Ta3CN2 in Cm, #8, point defect Bi_Ta (6-fold site), 1 of 18 replaced | r2SCAN+SOC (remark: doubtful: it includes the strain energy of another functional's geometry) | ΔE_sub: 8.9 eV
Al4Hf2C5 in C2/m, #12, point defect N_C (next to 5 Al), 1 of 15 replaced | PBEsol | D(E) averaged from about 0.4 eV below to about 0.4 eV above EF: 0.089 states/eV per atom
Bi2Sb2Se3Te3 in Pm, #6, two-dimensional (2D) nanosheet, layer number N = 1 | PET-MAD-S 1.6+D3(BJ) (machine-learned potential) | energy of cleavage: 0.3 J m⁻²
WSTe in R3m, #160, two-dimensional (2D) nanosheet, thickness of 4 layers | PET-OMat-S+D3(BJ) (machine-learned potential) | energy of cleavage: 0.6 J m⁻²
W2RuIrO8 in Cmm2, #35, neutral point defect V_O (site 1 of 4), 24-site supercell | r2SCAN+rVV10 (remark: doubtful) | D(E) averaged from about 0.4 eV below to about 0.4 eV above EF: 0.355 states/eV per atom
TiAg in P4/nmm, (110) surface, 4.0 Å film | LDA | mean distance to the closest neighbouring atom: 2.694 Å | film thickness (nucleus to nucleus): 1.954 Å | shortest nearest-neighbor distance: 2.638 Å
(1 1 0) cubic AlN surface in F-43m, #216, 9.3 Å slab | PBE+D3 | conduction band minimum below the vacuum level: 3.0 eV; vs lab value: AlN (P63mc): electron affinity 1.9 eV
CdZn5O6 in P3m1, neutral O vacancy (site 6 of 6), 36-atom cell | PBE | mean outward displacement of first-shell atoms from the defect site: -0.174 Å | largest displacement of a host atom: 0.299 Å